Calculated properties

pre-reaction complex of the gas-phase oxidative addition IrCl3 + HI → IrHCl3I, total spin 1 by ωB97X-D3(BJ) → entropy at 298 K and 1 bar relative to the separated reactants -136.7 J/(mol K), total Hirshfeld charge on the first reactant's atoms -0.36 e, net spin population on the first reactant's atoms 1.95
gaseous PtF6, name: platinum hexafluoride by binary-encounter-Bethe (BEB) theory on G0W0 levels//ωB97X-D3(BJ) (remark: not checked against measurements) → electron-impact ionization rate coefficient (Maxwellian electrons, kT = 2 eV) 2.7e-17 m³/s, electron-impact ionization rate coefficient (Maxwellian electrons, kT = 3 eV) 4.8e-16 m³/s, electron-impact ionization rate coefficient (Maxwellian electrons, kT = 5 eV) 5.7e-15 m³/s, electron-impact ionization rate coefficient (Maxwellian electrons, kT = 10 eV) 4.7e-14 m³/s
monoclinic ZrO2 (space group P21/c), Cl on O's site next to Y on Zr's site, in its lowest form at each charge by HSE06 hybrid DFT (remark: not checked against measurements) → change in formation energy at a hydrostatic volume change of -1.5% (charge 0) 166 meV, change in formation energy at a hydrostatic volume change of +1.5% (charge 0) -202 meV, change in formation energy at -2% biaxial strain in the (001) plane (charge 0) 782 meV, change in formation energy at +2% biaxial strain in the (001) plane (charge 0) -676 meV, change in formation energy at -1% strain under uniaxial stress along [100] (charge 0) 38 meV, change in formation energy at +1% strain under uniaxial stress along [100] (charge 0) -50 meV
monoclinic HfO<sub>2</sub>, Cu interstitial defect (Cu<sub>i</sub>), charge +1, no free-carrier scattering, 1e20 defects/cm³, averaged over directions by PBEsol (partly with r2SCAN force constants) + T-matrix and Boltzmann transport (remark: the same calculation in r2SCAN missed its lab check on dopants that give free carriers; the defect's scattering is probably a little low; the host's anharmonic force constants fit less well than usual) → lattice thermal conductivity at 300 K (with only the defect's force-constant change, as if it had no mass) 11.7 W/(m K)
gas-phase formation of BBrCl<sub>2</sub> and HCl from BCl<sub>3</sub> and HBr by protonolysis by ωB97X-D3(BJ) → activation entropy at 298 K and 1 bar (from separated reactants, singlet path) -134.9 J/(mol K), zero-point contribution to the activation enthalpy (from separated reactants, singlet path) -3.6 kJ/mol
amorphous Al<sub>2</sub>O<sub>3</sub> film on amorphous InGa<sub>3</sub>Zn<sub>2</sub>O<sub>8</sub>, In atom (bonded to 6 O at 2.07 to 2.43 Å; bonded to the added O; 5.6 Å into the amorphous InGa3Zn2O8 from the other interface) at interstitial O (charge 0; 6.4 Å into the amorphous InGa3Zn2O8 from the interface) in a stack by r2SCAN ΔSCF on HSE06 geometries (remark: atoms' shifts narrowly missed their lab check; one small model of the interface; includes a wider rearrangement of the stack; atoms move off their sites) → core-level In 3d binding-energy shift (relative to the same atom without the defect) 0.11 eV
gaseous InCl2(OPh), name: dichloro(phenoxo)indium by binary-encounter-Bethe (BEB) theory on G0W0 levels//ωB97X-D3(BJ) (remark: not checked against measurements) → electron-impact ionization rate coefficient (Maxwellian electrons, kT = 2 eV) 7.3e-16 m³/s, electron-impact ionization rate coefficient (Maxwellian electrons, kT = 3 eV) 5.6e-15 m³/s, electron-impact ionization rate coefficient (Maxwellian electrons, kT = 5 eV) 3.5e-14 m³/s, electron-impact ionization rate coefficient (Maxwellian electrons, kT = 10 eV) 1.8e-13 m³/s
amorphous GaZnO_x (Ga/Zn = 2/1), hydroxyl's O at an O vacancy holding two H (charge +2) by r2SCAN ΔSCF (remark: a learned potential made the glass; without the cell's charged background, about 0.2 eV higher per unit of positive charge; some sites include a lasting rearrangement of the glass) → core-level O 1s binding-energy shift (relative to its element's mean in the defect-free film, mean over 8 sites) 1.78 eV, core-level O 1s binding-energy shift (relative to its element's mean in the defect-free film, lowest of 8 sites) 0.66 eV, core-level O 1s binding-energy shift (relative to its element's mean in the defect-free film, highest of 8 sites) 2.17 eV